Calculated properties

Ca23HgSb8(BO3)8 (P3) by r2SCANh -> calculated E_g 1.26 eV
ScAlO3 (P63/mmc) by r2SCAN -> calculated E_g 4.58 eV
KNbS2 (P63/mmc) by HSE06 -> calculated E_g 1.09 eV
Cs2TiAs2 (Ibam) by HSE06 -> calculated E_g 0.85 eV
ZnTa2O4 (P63/mmc) by HSE06 -> calculated E_g 1.37 eV
tetragonal BiOBr (P4/nmm) by HSE06 -> calculated E_g 3.08 eV [experimental value: band gap 2.75 eV]
Tl2CdO2 (P63mc) by r2SCAN -> calculated E_g 0.81 eV
OsGe (P213) by r2SCAN -> calculated E_g 0.44 eV
Mg2GaF7 (P4_2/mnm) by r2SCAN -> calculated E_g 6.99 eV
Bi2MgTe4 (C2/m) by HSE06 with spin-orbit coupling -> calculated E_g 0.54 eV
LiMnO4 (C2/m) by HSE06 -> calculated E_g 2.73 eV
double perovskite Sr2DySbO6 by HSE06 (remark: 4f levels left out) -> calculated E_g 5.70 eV